Computed values

According to r2SCAN on r2SCAN+rVV10 geometries, a Cl atom (bonded to Al and 2 Ru of the surface; one of 2 alike) of reacted SiMe2Cl2 (split into C2H6Si (on Ru) and 2 × Cl (on Al and Ru)) on bare (110) face of RuAl (at a coverage of 1.00/nm²) (remark: other products may be lower) has a Bader atomic charge q(Cl) in the electronic ground state of -0.63 e, a Bader charge on Cl in the core-hole state, including the charge of the hole of -0.11 e and a change in adsorbate Bader electron population from the ground state to the core-hole state (overestimates electron transfer) of 0.55.

At the transition-state theory on r2SCAN+rVV10 level, one Kr atom in non-crystalline HfSiO4 (at the bottleneck of one simulation cell, within a ring of 3 Hf, 4 Si and 7 O, centered 1.94 Å from the nearest atom of the unperturbed glass, shortest contact Kr···O 2.53 Å) (remark: not checked against measurements; a learned potential made the glass; bonds of the glass change; uncertain by an order of magnitude or more; a real film may be far more permeable) shows a log10 P at 25 °C for that cell (dilute-gas permeability P in mol/(m·s·Pa)) of -59.6, a log10 P at 200 °C for that cell (dilute-gas permeability P in mol/(m·s·Pa)) of -42.9, a log10 P at 400 °C for that cell (dilute-gas permeability P in mol/(m·s·Pa)) of -34.4 and a log10 P at 900 °C for that cell (dilute-gas permeability P in mol/(m·s·Pa)) of -25.8.

At the r²SCAN level, a V_Mo center in Al8Mo3 (space group C2/m) (unit cell angle β = 101°) (remark: this method missed its lab check on diffusion in compounds; uses lower magnetic states in which it wasn't relaxed) shows an effective energy of formation of the defect at 300 °C, stoichiometric crystal of 1.87 eV.

According to scalar-relativistic ωB97M-V, the carbon–phosphorus neutral-atom pair in isolation (lowest state found, impact parameter b = 0, vs. Ecm) (remark: not checked against measurements) has a closest-approach distance at 1 eV of 1.200 Å, a closest-approach distance at 3 eV of 1.164 Å, a closest-approach distance at 10 eV of 1.074 Å, a closest-approach distance at 30 eV of 0.930 Å, a closest-approach distance at 100 eV of 0.691 Å and a closest-approach distance at 300 eV of 0.4738 Å.